adsorbate-free GaN(101̄0), ordered monolayer of the phosphonic acid C12H11O3P (R-PO(OH)2 → RPO3H* + H*, R = biphenyl-4-yl, H* on a surface anion), surface density 4.06 molecules per nm², 2 in each cell by r²SCAN+rVV10 on rev-vdW-DF2 geometries (remark: this kind of calculation missed its lab check; such changes were mostly too negative; protons moved, so the layer isn't quite the equation's product) -> ΔΦ (vacuum level shift, no band bending) 0.21 eV
bare Al(111), ordered monolayer of the carboxylic acid C13H23F3O2 (R-COOH → RCOO* + ½ H2, R = 12,12,12-trifluorododecyl), 4.84 molecules per nm², 1 per cell by rev-vdW-DF2 (remark: this kind of calculation missed its lab check; such changes were mostly too negative; a thicker slab binds a little more weakly) -> Φ_coated − Φ_uncoated -0.09 eV